Simulation summary

Q: What does r2SCAN+rVV10 give for the reaction GeH4(g) → GeH3* + H* (dissociative adsorption) at the two atoms of one dimer (bare Si and bare Si) on clean Si(001)-(2×1) under −1.5% biaxial strain (2.29 nm² surface cell) (remark: this method missed its lab check on barriers)?
A: The activation barrier relative to the adsorbed state is 0.36 eV, the ΔETS with reactants at infinite separation as reference is -0.10 eV and the activation energy of the reverse reaction is 2.27 eV.

Q: What does HSE06 on r2SCAN geometries give for an In atom (neighbours O at 2.09, 2.09, 2.15, 2.17 and 2.23 Å; nearest metal Ga at 3.20 Å; 2.42 Å from the defect) at interstitial H (charge +1; as a hydroxyl; nearest metals In at 2.4 Å, In at 2.6 Å, Ga at 2.9 Å, In at 3.0 Å and Ga at 3.1 Å) in a-InGaZnO4 (remark: such values missed their lab check, which had only other elements; a learned potential made the glass; the sign means little, as η is near 1)?
A: The C_Q(¹¹⁵In) is -247 MHz and the quadrupole asymmetry parameter η is 0.90.

Task: estimate the PBE0-D3(BJ)//ωB97X-D3(BJ) result for the gas-phase reaction e + SiFClBr2 → SiFBr2 + Cl⁺ + 2e (remark: not checked against measurements).
Answer: reaction threshold energy from thermochemistry at 0 K 17.54 eV

Q: What does optB88-vdW//rev-vdW-DF2 give for the reaction RuCl4* + Si* → RuCl3* + SiCl* on the Ru(0001) surface (remark: the same calculation in rev-vdW-DF2 missed its lab check; close to its periodic image, so may depend on the cell's size)?
A: The Ea relative to separately adsorbed reactants is 0.92 eV.

Q: What does DFT-r2SCAN give for Hf0.5Zr0.5O2 in the polar orthorhombic Pca2_1 structure with Gd replacing 12.5% and Ge replacing 6.25% of the cations, charge-balanced by vacancies on 3.12% of the O sites (fully relaxed, one Hf13Zr13Gd4Ge2O62 special quasirandom structure (SQS), single-domain, x_1 along the long axis and x_3 along P, with P referenced to fluorite) (remark: not checked against measurements)?
A: The C44 is 62 GPa, the C55 is 54 GPa and the C66 is 87 GPa.

Task: estimate the HSE06-D3(BJ)//r2SCAN+rVV10 result for the reaction [C4H9O3P]H* + HfCl4 → [C4H9O3P]HfCl3* + HCl at a full inhibitor layer of butylphosphonic acid (bound by BuPO3H2 + OH* → PC4H10O3* + H2O; 3.4 per nm²) on amorphous SiO2 with 4.1×10¹⁴ OH/cm² (1.45 nm² supercell) (remark: not checked against measurements; a chelated product may be lower; one patch of a glass that a learned potential made; the separated products may be too high; the slab has a lower form).
Answer: ΔE_rxn (separated reactants → separated products) -0.89 eV

Task: estimate the r2SCAN+rVV10 result for the band of the antisymmetric Hf-N stretch of N bonded to two C and Hf (mixed with the rock of CH3 bonded to N; one mode per cell) at the reacting site after the step O-H* + Hf(NMe2)4 → O-Hf(NMe2)3* + HNMe2 on germanium (100)-(2×1) surface with one OH group and one hydrogen atom per dimer and the groups lined up on one side of the row (cell area 1.3 nm²) (remark: the product may have lower forms).
Answer: mean bond distance of the stretching bonds 2.019 Å, Cartesian IFC between the bonded atoms in the bond direction 19.5 eV/Å² and weight of the assigned motion in the band 49 %

Task: estimate the r2SCAN+rVV10 result for one S atom on free-standing monolayer h-BN with a divacancy (remark: r2SCAN+rVV10 missed the one such barrier measured; bonds of the sheet break open; the top is no saddle, but the path's highest minimum).
Answer: transition-state energy for permeation relative to the free atom -6.74 eV and energy relative to an adatom on the pristine sheet (at the transition state for passing through) -5.99 eV

Q: What does transition-state theory on ωB97M-V//r2SCAN+rVV10 give for the reaction [C11H19O2]* + HfCp(NMe2)3 → NMe2* + [C11H19O2]Hf(C5H5)(NMe2)2* (HfCp(NMe2)3 = (cyclopentadienyl)tris(dimethylamido)hafnium) at a full inhibitor layer of 2,2,6,6-tetramethyl-3,5-heptanedione (enol) (bound by Hthd + OH* → C11H19O2* + H2O; 1.7 per nm²), less one molecule per cell, on amorphous HfO2 with 6.7×10¹⁴ OH/cm² (1.19 nm² slab cell, gas phase at 10 Pa) (remark: not checked against measurements; from a constrained structure, not a true saddle; one patch of a glass that a learned potential made; with estimated vibrations)?
A: The log10 of the rate constant from the adsorbed state in s⁻¹ at 250 °C is -14.5.

Q: What does rev-vdW-DF2 give for O2 adsorbed on Rh(111) precovered with 3.0 CH2CHCH2 per nm² (1.01 nm² cell)?
A: The shortest O–Rh bond length between adsorbate and surface is 1.98 Å and the d_O–O of the adsorbed species is 1.46 Å.

Task: estimate the scalar-relativistic ωB97M-V result for the isolated neutral Si–Au diatomic system (lowest state found, E(AB) − E(A) − E(B)) (remark: not checked against measurements).
Answer: E_int at R = 0.6 Å 884.6 eV, E_int at R = 0.7 Å 526.1 eV, E_int at R = 0.8 Å 325.9 eV, E_int at R = 0.9 Å 203.7 eV, E_int at R = 1 Å 126.4 eV and E_int at R = 1.1 Å 78.81 eV

Task: estimate the ωB97M-V/SMD//B3LYP-D4 with no outer waters result for the aqueous conversion of [Sc(OH)4(H2O)2]⁻ (distorted octahedral, singlet) to [Sc(OH)4]⁻ (tetrahedral, singlet) (atom balance closed with H2O(liq)) (remark: not checked against measurements).
Answer: Gibbs energy change under standard-state conditions at 25 °C -16.2 kJ/mol

Task: estimate the DFT-r2SCAN result for an O atom (bonded to 4 In; 3.75 Å from the defect) at an O vacancy (charge +2; the missing O was bonded to 4 In; nearest metals In at 2.2 Å, In at 2.5 Å, In at 2.6 Å, In at 2.6 Å and In at 3.7 Å) in amorphous oxide with a metal composition of In:Ga:Zn = 10:1:1 (remark: such values missed their lab check; a learned potential made the glass).
Answer: electric quadrupole coupling constant C_Q of the O-17 nucleus -1.60 MHz and quadrupole asymmetry parameter η 0.73

Q: What does optB88-vdW//r2SCAN+rVV10 give for the reaction [C8H17S]* + MoCl5 → Cl* + [C8H17S]MoCl4 at a full inhibitor layer of 1-octanethiol (bound by OctSH + OH* → C8H17S* + H2O; 4.5 per nm²), less one molecule per cell, on amorphous Al2O3 with 7.2×10¹⁴ OH/cm² (1.11 nm² supercell) (remark: not checked against measurements; one patch of a glass that a learned potential made; the slab has a lower form)?
A: The ΔE_rxn (separated reactants → separated products) is 0.20 eV.

Task: estimate the RPBE//rev-vdW-DF2 result for the Al(CH3)Cl* fragmentation step giving AlCl* + CH3* on an Mo(111) slab.
Answer: activation energy from the adsorbed reactant 0.37 eV

Task: estimate the ωB97M-V//ωB97X-D3(BJ) result for the gas-phase dissociation SiMeBr⁻ → SiBr + CH3⁻ (remark: not checked against measurements).
Answer: D(0 K) 3.99 eV

Task: estimate the PBE0-D3(BJ)/SMD//B3LYP-D4 result for the aqueous cleavage of the Si-O bond of SiF2-O in the ring SiF2O(SiH2O) (a cluster model of strained SiO2) by water (microsolvated by 3 additional waters, in pure water, associative channel) (remark: this method missed its lab check; no saddle was found, so a constrained structure stands in for it; in ωB97M-V/SMD it lies below a neighboring minimum, so is no barrier from that side).
Answer: G(TS1) − G(separated reactants) for Si–O formation at 25 °C 23.8 kJ/mol

Q: What does PBE0-D3(BJ)/SMD//B3LYP-D4 give for Si–N bond cleavage by F⁻ in the silicon nitride cluster model Si(NH2)3-NHSi(NH2)3 in aqueous solution (with 3 extra explicit water molecules and 1 M etchant, via an associative route) (remark: this method missed its lab check)?
A: The relative Gibbs energy of the pre-reactive complex (25 °C, separated reactants as zero) is 20.8 kJ/mol, the G(TS1) − G(separated reactants) for Si–F formation at 25 °C is 68.0 kJ/mol, the ΔG(INT1, adduct) at 25 °C relative to separated reactants is 46.7 kJ/mol, the relative Gibbs energy of TS2 (hydrogen transfer, 25 °C, separated reactants as zero) is 67.8 kJ/mol, the ΔG(IM2) relative to isolated reactants (adduct, T = 25 °C) is 61.5 kJ/mol and the ΔG‡ for Si-N bond cleavage via TS3 measured from the separated reactants at 25 °C is 71.7 kJ/mol.

Task: estimate the DFT-r2SCAN result for O at the Rh(111)/TiN(001) coincidence interface (substitutional at the Rh site under greatest compression, 1.00 nm² per solute, 16:11 supercell matching, rotation 4.3°, in-plane strain in TiN of 2.4% and -0.8%) (remark: not checked against measurements; an idealized interface, with no sites tried inside the TiN; the solute relaxes over 1 Å off that site).
Answer: solute segregation energy, referenced to an interstitial site in bulk Rh (negative values favour segregation) -0.32 eV

Task: estimate the rev-vdW-DF2 result for the sublimation 1/2 Ti2(C6H15NSi)2(NMe2)4(s) → TiC10H27N3Si(g) (C6H15NSi has SMILES CC(C)(C)[Si](C)(C)[N-2]) (crystal of discrete molecules packed in P21/c, 2 f.u. in the primitive cell) (remark: this method missed its lab check on differences between like compounds; probably too high, as the crystal has no thermal expansion or disorder).
Answer: solid-to-vapor entropy change at 1 bar and 298 K 265 J/(mol K)

Q: What does ωB97M-V/SMD//B3LYP-D4 with no outer waters give for the aqueous conversion of [Zn(OH)2(H2O)3] (distorted trigonal bipyramidal, singlet) to [Zn(OH)2(H2O)2] (tetrahedral, singlet) (atom balance closed with H2O(liq)) (remark: not checked against measurements)?
A: The Gibbs energy change under standard-state conditions at 25 °C is -11.0 kJ/mol.

Task: estimate the r2SCAN ΔSCF on HSE06 geometries result for a Si atom (bonded to 3 O at 1.61 to 1.68 Å and 1 Si at 2.36 Å; 1.4 Å from the defect's centre; 1.3 Å into the amorphous SiO2 from the SiO2/HfO2 interface nearest the channel's upper face) at an O vacancy (charge 0; 1.6 Å into the amorphous SiO2 from the SiO2/HfO2 interface nearest the channel's upper face) in a stack of HfO2 on Si(110) with an interfacial SiO2 layer (remark: atoms' shifts narrowly missed their lab check; one small model of the interface; the frozen core made Si's shifts 12% too large in test molecules; includes this model's interface dipole).
Answer: Si 2p binding energy shift with respect to the average in the interior of defect-free silicon 2.95 eV

Q: What does PBE0-D3(BJ) on r2SCAN+rVV10 geometries give for the reaction Si-O + H2O → Si-OH + H-O of one molecule with one Si-O bond in ZrSiO4 (amorphous) (one scissile bond (1.67 Å, chosen for a low TS), attacked Si center bound to 4 O, leaving-group O to 1 Si and 2 Zr at 98° and 105° to the scissile bond) (remark: not checked against measurements; a learned potential made the glass; other bonds change too; the search is unsure in glasses with a metal)?
A: The E(pre-reaction complex) − E(empty glass) − E(free molecule) is -0.66 eV.

Task: estimate the r2SCAN+rVV10 result for a full inhibitor layer of (dimethylamino)trimethylsilane (bound by SiMe3(NMe2) + H* → SiC3H9* + C2H7N) on OH-terminated wurtzite ZnO(0001) with a bridging hydroxyl density of 5.6 nm⁻² (1.44 nm² supercell, coverage of 2.8 molecules/nm²) (remark: this layer may not form).
Answer: slab highest occupied molecular orbital (HOMO) energy, E − E_vac -4.99 eV and conduction band minimum of the slab relative to vacuum -3.34 eV